Simulation summary

LAK on r2SCAN geometries gives a Zn atom (bonded to 4 O; 2.89 Å from the defect) at an O vacancy holding two H (charge +2; as one H on metal and a hydroxyl; the missing O was bonded to 4 Zn; nearest metals Zn at 1.9 Å, Zn at 1.9 Å, Zn at 2.1 Å, Zn at 3.2 Å and Zn at 3.4 Å) in amorphous indium-zinc oxide (1:3 In:Zn) (remark: such values missed their lab check; a learned potential made the glass) a C_Q(⁶⁷Zn) of 16.0 MHz.

LAK on r2SCAN geometries gives a Zn atom (bonded to 4 O; 3.28 Å from the defect) at interstitial H (charge +1; as a hydroxyl; nearest metals Zn at 2.3 Å, Zn at 2.5 Å, In at 2.7 Å, In at 2.7 Å and In at 2.7 Å) in amorphous indium-zinc oxide (1:2 In:Zn) (remark: such values missed their lab check; a learned potential made the glass) a C_Q(⁶⁷Zn) of 18.0 MHz.